NiRhSi2 (space group P4mm) by r2SCAN meta-GGA → Ni 3d electron count per atom (filled states) 8.9, nickel 3d band centre (filled states only, Fermi level at zero) -2.27 eV, Rh 4d electron count per atom (filled states) 8.4, rhodium 4d band centre (filled states only, Fermi level at zero) -3.36 eV, Si 3p electron count per atom (filled states) 2.7, silicon 3p band centre (filled states only, Fermi level at zero) -4.75 eV
YFe$_2$Ga$_3$ intermetallic (space group Cmcm) by r2SCAN meta-GGA → Y 4d electron count per atom (filled states) 2.1, yttrium 4d band centre (filled states only, Fermi level at zero) -2.37 eV, Fe 3d electron count per atom (filled states) 6.8, iron 3d band centre (filled states only, Fermi level at zero) -2.44 eV, Ga 4s electron count per atom (filled states) 1.1, gallium 4s band centre (filled states only, Fermi level at zero) -7.12 eV
indium chromium fluoride (InCrF$_3$) (space group C2/m) by r2SCAN+U+rVV10 → In 5s electron count per atom (filled states) 1.4, In 5s-band center vs. VBM (occupied states) -3.22 eV, In 5p electron count per atom (filled states) 0.9, In 5p-band center vs. VBM (occupied states) -4.06 eV, Cr 3d electron count per atom (filled states) 4.3, Cr 3d-band center vs. VBM (occupied states) -1.67 eV
K$_2$Hf(IO$_3$)$_6$ (space group R$\bar{3}$) by r2SCAN meta-GGA → K 3p electron count per atom (filled states) 6.0, K 3p-band center vs. VBM (occupied states) -10.92 eV, Hf 5d electron count per atom (filled states) 1.7, Hf 5d-band center vs. VBM (occupied states) -3.68 eV, I 5p electron count per atom (filled states) 2.2, I 5p-band center vs. VBM (occupied states) -5.00 eV